Simulation summary

Task: estimate the r²SCAN result for an In atom (bonded to 4 O; to 5 O without the defect; 2.53 Å from the defect) at an O vacancy holding one H (charge +1; as H on metal; the missing O was bonded to 1 In, 1 Ga and 2 Zn; nearest metals Zn at 1.7 Å, Zn at 1.9 Å, Ga at 2.2 Å, In at 2.5 Å and Zn at 3.1 Å) in amorphous InGaZnO4 with a low mass density of 4.75 g cm⁻³ (remark: not checked against measurements; a learned potential made the glass; without the cell's charged background, about 0.2 eV higher per unit of positive charge; with the core hole its sign may differ).
Answer: ΔEB(In 1s, initial state) with respect to the pristine-film In average 0.28 eV and ΔEB(In 1s, initial state) with respect to the same site in the defect-free cell 0.16 eV